When the etch step (*Ge)(*Si)SiH2 + H(g) → (*Si)SiH3 + *Ge• (H• breaking the Si-Ge back bond, from the Si side; once the site has reacted with 1 H2) on (100)-(2×1) Si0.5Ge0.5 with one H on each dimer atom (initial bonded neighbors of one Si at the site: H 1.49 Å, H 1.49 Å, Si 2.35 Å, Ge 2.39 Å, 1.22 nm² slab cell) is calculated with rev-vdW-DF2//r²SCAN+rVV10 (remark: not checked against measurements; one random arrangement of the alloy), the ΔE_rxn (separated reactants → product) is -1.32 eV. We ran hybrid DFT (HSE06) on a substitutional F impurity at the N site (F_{N}) in h-BN (P63/mmc, hexagonal) (remark: the host's gap may be too narrow) and found that its transition level ε(2+/0) measured from the VBM is 1.69 eV, its transition level ε(2+/0) measured down from the CBM is 3.83 eV, its transition level ε(0/1−) measured from the VBM is 5.00 eV and its transition level ε(0/1−) measured down from the CBM is 0.51 eV.